Simulation summary

crystal, symmetry, system, theory, remark, result
TiO2, I41/amd, "B migration by the interstitial mechanism, anatase, charge +3", hybrid DFT (HSE06), -, migration energy (Em) for three-dimensional transport 1.02 eV
3C-silicon carbide, -, "B interstitial migration, q = +3", DFT (r2SCAN), this method missed its lab check, migration energy barrier for 3D percolation 2.91 eV
zinc telluride, -, "C interstitial migration, q = 0", RPA+ on r2SCAN's orbitals, "r2SCAN's gap at that k-point is only 0.39 eV in one structure, and the RPA is unsure at small gaps; this method missed its lab check", migration energy barrier for 3D percolation 0.89 eV
6H-zinc sulfide, -, "Zn vacancy hopping, ion charge: 2, path: the easiest", r2SCAN on a learned potential's paths, -, migration energy barrier 1.21 eV
bulk 2H-molybdenum disulfide, -, "Zr interstitial migration, q = 0", hybrid DFT (HSE06), "In r2SCAN a form with the displaced host atom further from the guest, or the host further rearranged, lies up to 0.3 eV below the lowest compact form", migration energy for two-dimensional diffusion in the (0 0 1) plane 1.30 eV
In6WO12, R-3, "O migration by the vacancy mechanism, charge: -2, path: the easiest", HSE06 on a learned potential's paths, -, migration energy barrier 0.92 eV
Al2O3, -, "Cl migration by the interstitial mechanism, θ-phase, charge +1", DFT (r2SCAN), this method missed its lab check, [0 1 0] migration barrier 0.24 eV
β-silicon nitride, -, "Br interstitial migration, q = +1", RPA+ on r2SCAN's orbitals, this method missed its lab check, [0 0 1] migration barrier 0.30 eV
Ba₄Zr₃TiO₁₂ (barium zirconium titanium oxide), I4mm, "Ba vacancy hopping, ion charge: 2, path: the easiest", r2SCAN on a learned potential's paths, -, migration energy barrier 3.99 eV
hexagonal boron nitride, -, "O interstitial migration, q = -2", CCSD(T) embedded in RPA+, this method missed its lab check, barrier height for (0 0 1) in-plane migration 0.37 eV
ZnO, -, "N migration by the interstitial mechanism, wurtzite, charge +1, unpaired electrons: 2", DFT (r2SCAN), this method missed its lab check, migration energy barrier for 3D percolation 2.77 eV
zinc-blende boron arsenide, -, "Mo interstitial migration, q = 0", RPA+ on r2SCAN's orbitals, "In r2SCAN the search met a form with two or more host atoms on other elements' sites, 2.7 eV under the path's top; this method missed its lab check", migration energy barrier for 3D percolation 3.55 eV
tetragonal strontium titanate, -, "O vacancy hopping, q = +2", DFT (r2SCAN), not checked against measurements, migration barrier for a nearest-neighbor hop of 2.77 Å 0.52 eV
gallium antimonide, -, "Ag interstitial migration, q = +1", DFT (r2SCAN), -, migration energy barrier for 3D percolation 0.24 eV
ordered crystalline IGZO, -, "S interstitial migration, q = 0", DFT (r2SCAN), -, [0 1 0] migration barrier 0.59 eV; Em in the (0 0 1) plane (upper bound) 0.99 eV; upper-bound estimate of the three-dimensional migration energy barrier 2.42 eV
rutile germanium dioxide, -, "Br interstitial migration, q = +1", hybrid DFT (HSE06), -, [0 0 1] migration barrier 0.84 eV
cadmium telluride, -, "P interstitial migration, q = -1", RPA+ on r2SCAN's orbitals, "In r2SCAN, at the highest saddle, a mostly filled level lies 0.28 eV above the host's conduction edge, so with that method's gap the defect may not hold this charge there; this method missed its lab check", migration energy barrier for 3D percolation 0.58 eV
rock-salt potassium hydride, -, "H vacancy hopping, q = +1", hybrid DFT (HSE06), -, migration barrier for a nearest-neighbor hop of 4.00 Å 0.43 eV
silicon, -, "B–vacancy pair moving on the Si sublattice, q = 0, unpaired electrons: 1", hybrid DFT (HSE06), this method missed its lab check, migration energy barrier for 3D percolation 2.55 eV
gallium nitride, -, "Ge–vacancy pair moving on the Ga sublattice, q = -2", RPA+ on r2SCAN's orbitals, this method missed its lab check, barrier height for (0 0 1) in-plane migration 2.63 eV
bulk 2H-tungsten disulfide, -, "Se–vacancy pair moving on the S sublattice, q = 0", hybrid DFT (HSE06), "At the highest saddle the closed shell isn't the lowest electronic state; If the spin changes on the way, to 2 unpaired electrons, the barrier in r2SCAN could be as low as 3.18 eV; If the spin changes on the way, to 2 unpaired electrons, the barrier in HSE06 could be as low as 3.23 eV", migration energy for two-dimensional diffusion in the (0 0 1) plane 3.47 eV; energy of the highest saddle point for an impurity jump 3.08 eV
zircon-type hafnium silicate, -, "Br interstitial migration, q = -1", DFT (r2SCAN), "In r2SCAN a form with the displaced host atom further from the guest, or the host further rearranged, lies up to 1.1 eV below the lowest compact form", [0 0 1] migration barrier 0.19 eV; upper-bound estimate of the three-dimensional migration energy barrier 1.20 eV
zircon-type ZrSiO₄, -, "As interstitial migration, q = +3", hybrid DFT (HSE06), -, [0 0 1] migration barrier 1.38 eV
RuAl2, Fddd, "Al migration by the interstitial mechanism, path: the easiest", HSE06 on a learned potential's paths, "In the semilocal functional, the barrier in all three directions came out 0.06 eV below that of the easiest path, which can't be so. The two calculations differ in their size corrections or in the hops that they took to DFT, and both are that unsure. HSE06's barrier rests on the same search, and may be as unsure", migration energy barrier 0.68 eV